When an In atom (bonded to 5 O; 3.81 Å from the defect) at an O vacancy (charge +2; the missing O was bonded to 3 In; nearest metals In at 2.2 Å, In at 2.4 Å, In at 2.6 Å, In at 3.2 Å and In at 3.6 Å) in amorphous In2O3 is calculated with HSE06 on r2SCAN geometries (remark: such values missed their lab check, which had only other elements; a learned potential made the glass; the sign means little, as η is near 1), the QCC C_Q for In-115 is -232 MHz.
We ran r2SCAN meta-GGA on an In atom (bonded to 5 O; 3.83 Å from the defect) at an O vacancy (charge +2; the missing O was bonded to 2 In and 1 Ga; nearest metals In at 2.0 Å, In at 2.2 Å, Ga at 2.3 Å, In at 3.6 Å and Zn at 3.8 Å) in amorphous indium gallium zinc oxide with an atomic ratio of In:Ga:Zn = 10:1:1 (remark: such values missed their lab check, which had only other elements; a learned potential made the glass; includes a lasting rearrangement of the glass) and found that its QCC C_Q for In-115 is 182 MHz and its EFG asymmetry parameter η is 0.42.
We ran HSE06 on r2SCAN geometries on an In atom (bonded to 5 O; 3.67 Å from the defect) at interstitial H (charge -1; as H on metal; nearest metals Zn at 1.7 Å, In at 1.8 Å, Zn at 2.6 Å, Ga at 3.2 Å and Zn at 3.2 Å) in amorphous indium gallium zinc oxide with an atomic ratio of In:Ga:Zn = 1:1:4 (remark: such values missed their lab check, which had only other elements; a learned potential made the glass; usually not the lowest form at this charge) and found that its QCC C_Q for In-115 is -290 MHz.
We ran HSE06 on r2SCAN geometries on an In atom (neighbours O at 2.06, 2.18, 2.21, 2.34 and 2.52 Å; H at 1.76 Å; nearest metal Ga at 3.25 Å; 1.76 Å from the defect) at interstitial H (charge -1; as H on metal; nearest metals In at 1.8 Å, In at 2.2 Å, Ga at 2.3 Å, In at 2.6 Å and Ga at 3.5 Å) in amorphous oxide of In and Ga in the atomic ratio 2:1 (remark: such values missed their lab check, which had only other elements; a learned potential made the glass; usually not the lowest form at this charge; the sign means little, as η is near 1) and found that its QCC C_Q for In-115 is -401 MHz and its EFG asymmetry parameter η is 0.97.
When an In atom (neighbours O at 2.04, 2.09, 2.09 and 2.52 Å; H at 1.75 Å; nearest metal Zn at 3.05 Å; 1.75 Å from the defect) at an O vacancy holding two H (charge 0; as two H on metals; the missing O was bonded to 1 In, 1 Ga and 1 Zn; nearest metals Ga at 2.0 Å, Zn at 2.2 Å, In at 2.2 Å, Ga at 3.0 Å and Zn at 3.7 Å) in low-density a-InGaZnO4 (ρ = 4.75 g/cm³) is calculated with HSE06 on r2SCAN geometries (remark: such values missed their lab check, which had only other elements; a learned potential made the glass), the QCC C_Q for In-115 is -299 MHz and the EFG asymmetry parameter η is 0.60.
We ran LAK on r2SCAN geometries on an In atom (bonded to 5 O at 2.04 to 2.40 Å) in amorphous indium gallium zinc oxide with an atomic ratio of In:Ga:Zn = 4:2:3 (sample 4, generated by quenching, no defect introduced) (remark: such values missed their lab check, which had only other elements; a learned potential made the glass) and found that its QCC C_Q for In-115 is 265 MHz.
When an In atom (bonded to 6 O; 2.59 Å from the defect) at interstitial H (charge -1; as a hydroxyl; nearest metals Zn at 2.4 Å, Zn at 2.5 Å, In at 2.6 Å, In at 2.8 Å and In at 3.0 Å) in amorphous In-Ga-Zn oxide (In:Ga:Zn = 2:1:1) is calculated with r2SCAN meta-GGA (remark: such values missed their lab check, which had only other elements; a learned potential made the glass; metals trap two of the electrons, and in HSE06 such forms are almost never as stable as charge +1; the sign means little, as η is near 1), the QCC C_Q for In-115 is 176 MHz and the EFG asymmetry parameter η is 0.90.
We ran HSE06 on r2SCAN geometries on an In atom (bonded to 5 O; 3.17 Å from the defect) at an O vacancy (charge +2; the missing O was bonded to 3 In and 1 Zn; nearest metals Zn at 1.9 Å, In at 2.3 Å, In at 2.6 Å, In at 2.7 Å and In at 3.2 Å) in amorphous oxide of In and Zn in the atomic ratio 2:1 (remark: such values missed their lab check, which had only other elements; a learned potential made the glass) and found that its QCC C_Q for In-115 is -249 MHz.
When an In atom (bonded to 5 O; 3.89 Å from the defect) at interstitial H (charge -1; as H on metal; nearest metals Ga at 1.6 Å, Ga at 2.1 Å, Ga at 3.1 Å, In at 3.2 Å and In at 3.2 Å) in amorphous In-Ga-Zn oxide (In:Ga:Zn = 3:1:1) is calculated with LAK on r2SCAN geometries (remark: such values missed their lab check, which had only other elements; a learned potential made the glass; usually not the lowest form at this charge), the QCC C_Q for In-115 is 177 MHz.
We ran HSE06 on r2SCAN geometries on an In atom (bonded to 5 O; 3.06 Å from the defect) at interstitial H (charge +1; as a hydroxyl; nearest metals Ga at 2.3 Å, In at 2.5 Å, Ga at 2.7 Å, Ga at 2.8 Å and In at 3.1 Å) in amorphous oxide of In and Ga in the atomic ratio 1:2 (remark: such values missed their lab check, which had only other elements; a learned potential made the glass) and found that its QCC C_Q for In-115 is 312 MHz.
When an In atom (neighbours O at 2.13, 2.15, 2.18, 2.19 and 2.46 Å; H at 1.86 Å; nearest metal Zn at 3.10 Å; 1.86 Å from the defect) at interstitial H (charge -1; as H on metal; nearest metals In at 1.9 Å, In at 1.9 Å, In at 3.1 Å, Zn at 3.1 Å and Zn at 3.2 Å) in amorphous oxide of In and Zn in the atomic ratio 1:2 is calculated with HSE06 on r2SCAN geometries (remark: such values missed their lab check, which had only other elements; a learned potential made the glass; usually not the lowest form at this charge), the QCC C_Q for In-115 is 216 MHz and the EFG asymmetry parameter η is 0.31.
We ran r2SCAN meta-GGA on an In atom (with a share of the trapped electrons; neighbours O at 2.12, 2.14, 2.23 and 2.27 Å; nearest metal Zn at 2.65 Å; 2.04 Å from the defect) at an O vacancy holding one H (charge -1; as H on metal; the missing O was bonded to 1 In and 3 Zn; nearest metals Zn at 1.5 Å, Zn at 1.8 Å, In at 2.0 Å, Zn at 2.5 Å and Zn at 3.1 Å) in amorphous oxide of In and Zn in the atomic ratio 1:3 (remark: such values missed their lab check, which had only other elements; a learned potential made the glass; it may ionize in a larger cell; metals trap two of the electrons, and in HSE06 such forms are almost never as stable as charge +1) and found that its QCC C_Q for In-115 is -201 MHz and its EFG asymmetry parameter η is 0.68.
When an In atom (neighbours O at 2.07, 2.12, 2.12 and 2.28 Å; H at 1.98 and 2.10 Å; nearest metal Zn at 3.14 Å; 1.98 Å from the defect) at an O vacancy holding two H (charge 0; as two H on metals; the missing O was bonded to 3 In; nearest metals In at 2.0 Å, In at 2.1 Å, In at 2.3 Å, In at 2.8 Å and In at 3.3 Å) in amorphous oxide of In and Zn in the atomic ratio 5:1 is calculated with r2SCAN meta-GGA (remark: such values missed their lab check, which had only other elements; a learned potential made the glass), the QCC C_Q for In-115 is 215 MHz and the EFG asymmetry parameter η is 0.38.
We ran LAK on r2SCAN geometries on an In atom (with a share of the trapped electrons; neighbours O at 2.23, 2.43, 2.44 and 2.44 Å; nearest metal Ga at 3.04 Å; 2.01 Å from the defect) at an O vacancy holding one H (charge -1; as H on metal; the missing O was bonded to 1 In and 2 Ga; nearest metals Ga at 1.9 Å, In at 2.0 Å, Ga at 2.4 Å, Ga at 3.4 Å and Ga at 3.6 Å) in amorphous In-Ga oxide (In:Ga = 1:5) (remark: such values missed their lab check, which had only other elements; a learned potential made the glass; metals trap two of the electrons, and in HSE06 such forms are almost never as stable as charge +1) and found that its QCC C_Q for In-115 is -312 MHz and its EFG asymmetry parameter η is 0.45.
We ran r2SCAN meta-GGA on an In atom (bonded to 5 O at 2.05 to 2.14 Å) in amorphous oxide of In and Ga in the atomic ratio 3:1 (sample 1, generated by quenching, no defect introduced) (remark: such values missed their lab check, which had only other elements; a learned potential made the glass) and found that its QCC C_Q for In-115 is -60 MHz and its EFG asymmetry parameter η is 0.72.
When an In atom (bonded to 5 O; 3.67 Å from the defect) at an O vacancy (charge +2; the missing O was bonded to 1 Ga and 3 Zn; nearest metals Zn at 2.2 Å, Zn at 2.4 Å, Ga at 2.7 Å, Zn at 2.9 Å and In at 3.5 Å) in amorphous indium gallium zinc oxide with an atomic ratio of In:Ga:Zn = 1:2:1 is calculated with LAK on r2SCAN geometries (remark: such values missed their lab check, which had only other elements; a learned potential made the glass), the QCC C_Q for In-115 is -134 MHz.
We ran r2SCAN meta-GGA on an In atom (bonded to 6 O; 2.77 Å from the defect) at interstitial H (charge -1; as a hydroxyl; nearest metals Zn at 2.3 Å, In at 2.5 Å, In at 2.6 Å, In at 2.6 Å and In at 2.8 Å) in amorphous indium gallium zinc oxide with an atomic ratio of In:Ga:Zn = 4:1:1 (remark: such values missed their lab check, which had only other elements; a learned potential made the glass; it may ionize in a larger cell; metals trap two of the electrons, and in HSE06 such forms are almost never as stable as charge +1) and found that its QCC C_Q for In-115 is 227 MHz and its EFG asymmetry parameter η is 0.49.
When an In atom (bonded to 5 O at 2.06 to 2.21 Å) (the lower in coupling of 2 such) in amorphous oxide of In and Zn in the atomic ratio 1:1 (sample 2, generated by quenching, no defect introduced) is calculated with r2SCAN meta-GGA (remark: such values missed their lab check, which had only other elements; a learned potential made the glass), the QCC C_Q for In-115 is -225 MHz and the EFG asymmetry parameter η is 0.73.
When an In atom (bonded to 5 O; to 6 O without the defect; 4.00 Å from the defect) at an O vacancy (charge +2; the missing O was bonded to 3 In; nearest metals In at 2.2 Å, In at 2.9 Å, In at 3.0 Å, Zn at 3.1 Å and Ga at 3.6 Å) in amorphous indium gallium zinc oxide with an atomic ratio of In:Ga:Zn = 2:1:2 is calculated with HSE06 on r2SCAN geometries (remark: such values missed their lab check, which had only other elements; a learned potential made the glass; the sign means little, as η is near 1), the QCC C_Q for In-115 is 201 MHz.
When an In atom (bonded to 5 O; to 6 O without the defect; 3.36 Å from the defect) at interstitial H (charge -1; as H on metal; nearest metals Zn at 1.7 Å, Zn at 1.7 Å, Ga at 2.5 Å, Zn at 3.0 Å and Ga at 3.2 Å) in amorphous indium gallium zinc oxide with an atomic ratio of In:Ga:Zn = 1:1:2 is calculated with HSE06 on r2SCAN geometries (remark: such values missed their lab check, which had only other elements; a learned potential made the glass; usually not the lowest form at this charge), the QCC C_Q for In-115 is 180 MHz.
We ran r2SCAN meta-GGA on an In atom (neighbours O at 2.05, 2.14, 2.16, 2.19, 2.22 and 2.24 Å; nearest metal Ga at 2.91 Å; 3.42 Å from the defect) at an O vacancy (charge +2; the missing O was bonded to 1 In and 2 Ga; nearest metals Ga at 1.8 Å, In at 2.3 Å, Ga at 2.7 Å, Ga at 2.8 Å and In at 3.2 Å) in amorphous oxide of In and Ga in the atomic ratio 1:1 (remark: such values missed their lab check, which had only other elements; a learned potential made the glass; includes a lasting rearrangement of the glass) and found that its QCC C_Q for In-115 is -214 MHz and its EFG asymmetry parameter η is 0.59.
We ran HSE06 on r2SCAN geometries on an In atom (bonded to 6 O; 3.07 Å from the defect) at interstitial H (charge -1; as H on metal; nearest metals Zn at 1.6 Å, Zn at 1.9 Å, Zn at 2.8 Å, Zn at 3.0 Å and In at 3.1 Å) in amorphous indium gallium zinc oxide with an atomic ratio of In:Ga:Zn = 2:1:3 (remark: such values missed their lab check, which had only other elements; a learned potential made the glass; the structure isn't a minimum in HSE06; usually not the lowest form at this charge) and found that its QCC C_Q for In-115 is -253 MHz.
We ran r2SCAN meta-GGA on an In atom (bonded to 6 O at 2.11 to 2.39 Å) in amorphous In-Ga-Zn oxide (In:Ga:Zn = 3:2:1) (defect-free, quenched sample 2) (remark: such values missed their lab check, which had only other elements; a learned potential made the glass) and found that its QCC C_Q for In-115 is -157 MHz and its EFG asymmetry parameter η is 0.31.